With SCAN, we obtain for AlBiSe (space group P21/m) (-2.4% uniaxial strain along [010]) a calculated smallest direct gap of 0.604 eV.
Calculations on Rb4I3BrF4 (space group Amm2, orthorhombic) (+1.5% uniaxial strain along [001]) with r2SCAN+D3(BJ)-ATM yield a calculated smallest direct gap of 1.939 eV.
With PBE0, we obtain for AlBNP (space group Pmc21) (-1.5% biaxial strain in the (100) plane) a calculated smallest direct gap of 2.464 eV.
As measured, SrO (NaCl structure, Fm-3m) has a smallest direct gap of 5.79 eV (2 K, at X). With DFT (r2SCAN), we obtain for zinc-blende strontia (space group F-43m, cubic) a calculated smallest direct gap of 3.733 eV.